Task: estimate the HSE06 on r²SCAN geometries result for an O atom (bonded to 1 Ga and 2 Zn; 3.21 Å from the defect) at an O vacancy holding one H (charge -1; as H on metal; the missing O was bonded to 1 Ga and 3 Zn; nearest metals Ga at 1.8 Å, Zn at 2.6 Å, Zn at 2.6 Å, Zn at 2.7 Å and Ga at 2.8 Å) in amorphous Ga-Zn-O with Ga:Zn = 1:1 (remark: such values missed their lab check; a learned potential made the glass; metals trap two of the electrons; includes a lasting rearrangement of the glass).
Answer: ¹⁷O C_Q 5.65 MHz

Q: What does TASK on r²SCAN geometries give for InAs (F-43m) at a substitutional Zr doping level of 5.6×10²⁰ cm⁻³ (In-site dopant fraction x = 3.12%) (periodic array of neutral dopants, at the undoped r2SCAN+rVV10 lattice, site symmetry 222, no spin-orbit coupling) (remark: not checked against measurements; another form is close in energy, and other methods may prefer it; the band is ill-defined at some k-points; dopant states pin the Fermi level, so the carrier count is an estimate)?
A: The electron Fermi energy referenced to the conduction band edge is 0.451 eV.

Q: What does HISS give for O vacancy near the amorphous La2O3/amorphous SiO2 interface (6.1 Å into the amorphous La2O3 from interface 1, at a site bonded to 4 La) (remark: one site in one model; a metastable level in HSE06; the glass itself may hold the carrier; includes a wider rearrangement of the stack; not converged with the cell's size; the same calculation in HSE06 missed its lab check)?
A: The Fermi level above the amorphous La2O3 VBM at which charge states +1 and -1 have equal formation energy is 4.45 eV.

Task: estimate the LC-ωPBE-D3(BJ)/SMD//B3LYP-D4 result for the cleavage of the Si-N bond in SiF3-NHSi(NH2)3 (a Si3N4 model cluster) by aqueous F⁻ (3 further explicit waters, etchant at 1 mol/L, associative path) (remark: this method missed its lab check).
Answer: relative Gibbs energy of the pre-reactive complex (25 °C, separated reactants as zero) 26.4 kJ mol⁻¹, Gibbs free energy of the first transition state (Si-F bond formation) relative to the separated reactants at 25 °C 46.6 kJ mol⁻¹, Gibbs free energy of the first intermediate (adduct) relative to the separated reactants at 25 °C -16.4 kJ mol⁻¹, free energy of the second transition state (formation of the Si–O bond) relative to the isolated reactants at 25 °C 22.7 kJ mol⁻¹, relative Gibbs energy of the adduct INT2 (25 °C, separated reactants as zero) 15.2 kJ mol⁻¹ and G(TS3, H transfer) − G(isolated reactants) at 25 °C 15.3 kJ mol⁻¹

Task: estimate the r²SCAN molecular dynamics result for the recoil ejection of AlF2 from the surface of (110) surface of aluminum, initially bare, with 4.4 fluorine atoms added per square nanometer (kick along the outward normal to the group AlF2 as a whole, which has 2 Al-F bonds to the surface and whose Al lies 1.43 Å below the highest atom, 0.90 nm² cell at 0 K) (remark: this method missed its lab check on differences between elements' cohesive energies; the threshold for a recoil of one of its atoms alone could be quite different).
Answer: Eth for recoil ejection 8.89 eV and threshold recoil energy / frozen-atom removal energy 2.00

Task: estimate the harmonic transition-state theory on r²SCAN+rVV10//rev-vdW-DF2 result for the reaction Al(CH3)2Cl* → Al(CH3)Cl* + CH3* on Al-terminated γ-TiAl(110) precovered with 4.4 N(CH3)2 per nm² (1.37 nm² cell) (remark: the same calculation in rev-vdW-DF2 missed its lab check on clean surfaces' barriers; the slab's lower magnetic state isn't used; may be too fast, as any rise to the separated fragments isn't counted).
Answer: log10 kf(200 °C) in s⁻¹ 0.6, log10 kf(300 °C) in s⁻¹ 2.2, log10 kf(400 °C) in s⁻¹ 3.2 and log10 of the reactive sticking coefficient at 300 °C, neglecting site blocking by the layer -10.1

Q: What does rev-vdW-DF2//r²SCAN+rVV10 give for the reaction N2H4 → NHNH2* + H* (dissociative adsorption) on clean monoclinic WO3(001) (1.08 nm² cell) (remark: not checked against measurements)?
A: The ΔE_ads before reaction (negative if bound) is -1.50 eV.

Task: estimate the r²SCAN+rVV10 result for a surface Cu atom (bonded to H and 11 Cu; 1.0 Å below the adsorbate-free surface's top heavy atom) beside the adsorbed product of the step N2H4 → NHNH2* + H* (N2H4 dissociates at a bond to H) on adsorbate-free Cu(110) (coverage 0.93 per nm²) (remark: the product may have lower forms).
Answer: r(Cu-H) 1.88 Å, minimum Cu–Cu bond length 2.46 Å and d_max(Cu–Cu) 2.62 Å

Q: What does LAK on r²SCAN geometries give for an O atom (bonded to 3 Ga; 2.54 Å from the defect) at an O vacancy (charge +2; the missing O was bonded to 4 Ga; nearest metals Ga at 2.0 Å, Ga at 2.1 Å, Ga at 2.5 Å, Ga at 2.7 Å and Ga at 3.1 Å) in amorphous Ga2O3 (a-Ga2O3) (remark: such values missed their lab check; a learned potential made the glass)?
A: The ¹⁷O C_Q is 6.03 MHz.

Task: estimate the HSE06 result for Ar in an interstitial position (Ar_i) in cubic BAs [F-43m] (remark: the carriers may be the host's own; a lower state may be missing; this method missed its lab check).
Answer: maximum stable charge state 1 e and lowest value of q among the stable charge states 0.00 e

Q: What does PBEsol give for rutile-phase TiO2 doped substitutionally with 1 Dy in place of Ti and interstitially with 1 H per 16 formula units (lowest arrangement found, stress-free, space group P1, the ideal rutile cell's axes a ≤ b) (remark: not checked against measurements; the rutile cell can't hold a distortion that may lower it)?
A: The lattice parameter along the a axis is 4.590 Å, the b is 4.668 Å, the lattice parameter c is 2.983 Å, the volume per f.u. is 31.96 Å3 and the largest cell-angle deviation Δθ_max from 90° is 1.0 degrees.

Task: estimate the RPBE at r²SCAN's lattice result for As on Ga's site next to Si on Ga's site in zinc-blende GaAs [F-43m] (charge +1, Cs symmetry) (remark: the cell may be too small).
Answer: ⟨d(Si–As)⟩ (defect Si, 4 neighbors, 64-site cell, 1 k-point) 2.369 Å

Task: estimate the HSE06-D3(BJ)//r²SCAN+rVV10 result for the ligand transfer O* + GeF4 → O-GeF3* + F*, which hands F to a top Hf atom (originally bonded to 6 O) on bare monoclinic HfO2(-111) (1.31 nm² cell) (remark: not checked against measurements; a higher saddle may lie on the way; the saddle covers only a later part of the step; the saddle covers only part of the step).
Answer: transition-state energy relative to the final state, ETS − EFS 0.00 eV

Q: What does LAK on r²SCAN geometries give for 4H-SiC (P63mc) with N on 0.781% of the Si sites (3.8×10²⁰ cm⁻³) (periodic array of neutral dopants, site beside 4 C (quasi-cubic), at the undoped r2SCAN lattice, site symmetry m, no spin-orbit coupling) (remark: not checked against measurements; another form is close in energy, and other methods may prefer it)?
A: The change in energy with doping of the lowest level split from the top of the valence band, for minority spin is -0.064 eV, the share of the valence-band-edge spectral weight in its lowest-energy split component (minority spin) is 33 %, the energy of the second-lowest minority-spin VBM-derived level relative to the undoped VBM is 0.003 eV, the minority-spin spectral weight carried by the second-lowest level arising from the splitting of the valence band maximum (VBM) is 49 %, the shift on doping of the third-lowest level into which the valence band edge splits, minority spin is 0.467 eV and the percentage spectral weight of the third-lowest split VBM level, minority spin is 13 %.

Task: estimate the HSE06 result for the Mg-Ga pair (MgSi–GaSi) in α-quartz SiO2 [P3221] (charge 0, spin 1/2, about C1 symmetry, nucleus: Si with 4 O at 1.56 to 1.64 Å, 3.96 Å from the atom with the most spin) (remark: the isotropic part lacks core polarization).
Answer: ²⁹Si A-tensor principal component of least magnitude 0.03 MHz, middle principal silicon-29 HFC value by magnitude 0.13 MHz and silicon-29 hyperfine interaction along the principal axis of strongest coupling -0.66 MHz

Q: What does HSE06 on r²SCAN geometries give for an O atom (bonded to 1 In, 1 Ga and 1 Zn; 3.33 Å from the defect) at interstitial H (charge +1; as a hydroxyl; nearest metals Zn at 2.4 Å, Ga at 2.4 Å, Zn at 2.6 Å, In at 2.7 Å and Ga at 2.8 Å) in amorphous In-Ga-Zn oxide (In:Ga:Zn = 1:1:4) (remark: such values missed their lab check; a learned potential made the glass; includes a lasting rearrangement of the glass)?
A: The ¹⁷O C_Q is 2.86 MHz.

Task: estimate the r²SCAN+rVV10 result for the etch step (*Ge)(*GeF)GeF2 + H2O(g) → (*Ge)GeF2(OH) + *GeHF (H2O breaking the Ge-Ge chain bond; once the site has reacted with 1 F2) on F/Ge(110) at a coverage of one F on every top-layer Ge atom (1.36 nm² cell).
Answer: Ge-O distance at the transition state (a bond that the reaction forms) 1.81 Å, Ge-H distance at the transition state (a bond that the reaction forms) 1.72 Å, scissile O–H bond length in the transition structure 1.31 Å, scissile Ge–Ge bond length in the transition-state geometry 3.76 Å and lower limit of the transition-state imaginary vibrational frequency 918 1/cm

Q: What does ωB97X-D3(BJ) give for the protonolysis channel of the gas-phase AlH(CH3)2 + HN(CH3)2 reaction leading to Al(N(CH3)2)(CH3)2 + H2?
A: The entropy change of the reaction at 298 K and 1 bar is -58.0 J/(mol K) and the ZPE correction to ΔH_rxn is -15.6 kJ mol⁻¹.

Task: estimate the HSE06 result for a Ni-on-La substitution (NiLa) in hexagonal La2O3 [P-3m1] (charge -1, spin 1, about C3v symmetry, nucleus: O with 1 Ni at 2.03 Å and 3 La at 2.41 to 2.48 Å, 2.03 Å from the atom with the most spin, mean of 3 alike).
Answer: smallest-magnitude principal value of the ¹⁷O hyperfine tensor -4.66 MHz, ¹⁷O principal hyperfine coupling constant (middle by magnitude) -8.17 MHz, ¹⁷O principal hyperfine coupling constant (largest in magnitude) -13.2 MHz and core-polarization contribution to the ¹⁷O isotropic hyperfine coupling constant 2.77 MHz

Q: What does LAK ΔSCF on r²SCAN geometries give for an In atom (with a share of the trapped electrons; neighbours O at 2.05, 2.25 and 2.35 Å; H at 2.23 Å; nearest metal In at 2.91 Å; 1.71 Å from the defect) at an O vacancy with one H 2.6 Å away (charge -1; as H on metal; the missing O was bonded to 3 In and 1 Ga; the metals nearest to the vacant site are In at 1.7 Å, Ga at 2.2 Å, In at 2.2 Å, Ga at 2.5 Å and Ga at 3.5 Å) in amorphous In-Ga oxide (In:Ga = 2:1) (remark: not checked against measurements; a learned potential made the glass; metals trap two of the electrons, and in HSE06 such forms are almost never as stable as charge +1; without the cell's charged background, about 0.2 eV higher per unit of positive charge)?
A: The In 3d binding energy relative to the average for indium in the defect-free film is -0.13 eV.

Task: estimate the RPBE on r²SCAN geometries result for Re on W's site in amorphous W4N (mean over sites) (remark: not checked against measurements; a learned potential made the glass).
Answer: substitutional formation energy referenced to bulk Re and bulk W -0.14 eV

Q: What does r2SCAN give for zinc blende GaN co-doped with 16.7% Be and 16.7% Zr on the cation sites (stress-free, one quasi-random Ga32Be8Zr8N48 cell) (remark: not checked against measurements; sensitive to the k-mesh or electronic state)?
A: The E − Ewz is 25.9 meV per formula unit.

Task: estimate the harmonic transition-state theory on RPBE//rev-vdW-DF2 result for the reaction Al(CH3CH(CH2)CH3)3* → Al(CH3CH(CH2)CH3)2* + CH3CH(CH2)CH3* on Al-terminated θ-CuAl2(001) precovered with 7.1 Cl per nm² (1.83 nm² cell) (remark: the surface itself rearranges; it may split as it lands; the layer rearranges into a higher form than its reference, and a lower one may exist; may be too fast, as any rise to the separated fragments isn't counted; the reactant is unbound in this method, so this means little).
Answer: log10 kf(200 °C) in s⁻¹ -11.3, log10 kf(300 °C) in s⁻¹ -7.4 and log10 kf(400 °C) in s⁻¹ -4.7

Q: What does r²SCAN+rVV10 give for a P atom (bonded to 3 Cl, and to Co of the surface) of intact adsorbed PCl3 on clean Si-Co-Si trilayer-terminated CoSi2(111) (coverage 0.91 per nm²) (remark: at best metastable, as a reacted form is lower)?
A: The minimum bond distance r_min(P–Cl) is 2.05 Å, the largest bonded P–Cl distance is 2.06 Å, the P(adsorbate)-Co(surface) bond distance is 2.09 Å and the vertical distance above the highest heavy atom of the adsorbate-free surface is 1.9 Å.

Q: What does G0W0@r²SCAN + r²SCAN relaxation energies give for a Rh-on-Ta substitution (RhTa) in anosovite-type Ta3N5 (on the 8f site with 6 N neighbours at a mean 2.09 Å) (remark: less sure for a partly filled d or f shell; a charge may not be stable; an unsure finite-size correction; not converged with the cell's size; not checked against measurements)?
A: The (+6/+5) defect level above the top of the valence band is -0.15 eV.

Task: estimate the r2SCAN result for wurtzite GaN with Zn on 16.7% of the cation sites and Si on 16.7% of the cation sites ((0001) film at +2% biaxial strain, one quasi-random Ga32Zn8Si8N48 cell, lowest unconstrained path found for polarization reversal in 48 formula units) (remark: not checked against measurements).
Answer: ferroelectric switching energy barrier 94.2 meV per formula unit

Task: estimate the rev-vdW-DF2 result for CH3O adsorbed on Ru(10-15) precovered with 8.9 CO per nm² (1.35 nm² cell) (remark: this method missed its lab check on clean surfaces; the layer rearranges into a higher form than its reference, and a lower one may exist; the search may have missed a lower arrangement of the layer).
Answer: formation energy w.r.t. CH4(g) + H2O(g) + H2(g) 0.23 eV and change in E_ads with respect to the pristine surface (positive = less strongly bound) 0.26 eV

Q: What does RPBE//rev-vdW-DF2 give for bond cleavage in HCOOH* to yield CHOH* and O* on Ir(111) with an acetylacetonate adlayer of 3.1 ligands nm⁻² (1.61 nm² cell, acac: acetylacetonate) (remark: not checked against measurements; the layer rearranges into a lower form than its reference; the layer has a lower arrangement that the search missed; the search may have missed a lower arrangement of the layer)?
A: The energy change of the surface reaction, each species adsorbed on its own is 2.29 eV.

Q: What does r²SCAN molecular dynamics give for the recoil ejection of Zr from the surface of fluorinated monoclinic ZrO2(001) with 7.5 bridging F per nm² (kick along the outward normal to the Zr atom, which has 4 Zr-O and 2 Zr-F bonds to the surface and lies 1.14 Å below the highest atom, 1.07 nm² cell at 0 K, one trajectory after a recoil of 13.94 eV, the departing fragment being the kicked atoms with any ligands that hung on them, less any that have broken away)?
A: The normal kinetic energy of the departing fragment at 9.81 fs is 11.80 eV, the normal kinetic energy of the departing fragment at 21.28 fs is 8.82 eV, the normal kinetic energy of the departing fragment at 34.53 fs is 6.30 eV, the normal kinetic energy of the departing fragment at 47.63 fs is 4.45 eV, the normal kinetic energy of the departing fragment at 68.25 fs is 1.98 eV and the normal kinetic energy of the departing fragment at 98.56 fs is 0.68 eV.

Task: estimate the r2SCAN result for an O atom (bonded to 3 Ga at 1.81 to 2.05 Å) in amorphous Ga-Zn oxide (Ga:Zn = 2:1) (defect-free, quenched sample 5) (remark: such values missed their lab check; a learned potential made the glass).
Answer: ¹⁷O C_Q 4.44 MHz and quadrupole asymmetry parameter η 0.86

Q: What does r²SCAN+rVV10 give for the etch step (*Ge)GeCl3 + *Si-Cl → *Ge-*Si + GeCl4(g), where the two that stay were already bonded before the step (GeCl4 leaving, with a neighbour's Cl; once the site has reacted with 2 HCl) on Si0.5Ge0.5(100)-2×1 with one Cl saturating the dangling bond of each dimer atom (at the Ge that starts bonded to Cl at 2.15, Cl at 2.15, Cl at 2.16 and Ge at 2.49 Å, whose 2.49 Å bond breaks, 1.22 nm² cell) (remark: this method missed its lab check on barriers; a better way to the gas may need less; includes the strain of a crowded layer; one random arrangement of the alloy)?
A: The ΔE_overall (maximum of later-state minus earlier-state energy, incl. desorption) is 1.96 eV.

Task: estimate the r²SCAN with HSE06 band edges result for Re on Hf's site in HfZrO4 [P-1] (an ordered alloy) (remark: such peaks were too low in GaN).
Answer: free-to-bound emission peak (radiative hole capture, initial q = 0) 1.73 eV